4H-SiC, tantalum replacing silicon, 4H polytype, charge -1, spin 1, on the quasi-cubic site of Si, about C3v symmetry, nucleus: C with 4 Si at 1.88 Å, 4.22 Å from the atom with the most spin, mean of 6 alike | DD-PBE0 on HSE06 geometries | isotropic HFCC for ¹³C: 8.45 MHz | anisotropic ¹³C HFC A_aniso (A∥ = A_iso + 2A_aniso): 0.48 MHz | integrated spin magnetization in the atom's Voronoi volume: 0.012 electrons
cubic diamond (C), ruthenium substitutional, charge +1, spin 1/2, about D2d symmetry, nucleus: C with 4 C at 1.54 to 1.56 Å, 2.97 Å from the atom with the most spin, mean of 4 alike | r2SCAN on HSE06 geometries (remark: not a gapped ground state in this method; in a test radical the isotropic part was over 25% off the all-electron value) | isotropic HFCC for ¹³C: -0.66 MHz | anisotropic ¹³C HFC A_aniso (A∥ = A_iso + 2A_aniso): 0.73 MHz